Crystal; Space group; Case; Theory; Result; experimental value
Al2As3Ga4P3; P-4m2, No. 115; -; PET-MAD-S 1.6+D3(BJ) (machine-learned potential); "Voigt–Reuss–Hill shear modulus 44.40 GPa; VRH-averaged elastic modulus E 110.9 GPa; elastic stiffness constant C11 142.2 GPa; elastic stiffness constant C12 24.84 GPa; elastic stiffness constant C13 53.61 GPa; elastic stiffness constant C33 113.4 GPa"; -
F8SnSr2; C2/m, No. 12; Sb_{Sn} center, 1 in 4; SOGGA11; "total magnetic moment per cell 1 Bohr magnetons; max. atomic spin moment ms 0.294 Bohr magnetons"; -
CrNiP; P-62m, No. 189; neutral v_{P} center (9-fold site), 27-atom cell; PBEsol+DMFT; "highest long-lived on-site d-electron moment in the paramagnetic (PM) phase 3.019 Bohr magnetons; largest instantaneous d-shell magnetic moment 3.375 Bohr magnetons"; -
SrPt2As2; P21/c; -; LDA; computed electronic band gap 0.00 eV; SrPt2As2 (CaBe2Ge2 type, P4/nmm): band gap = 0 eV (a metal, no gap)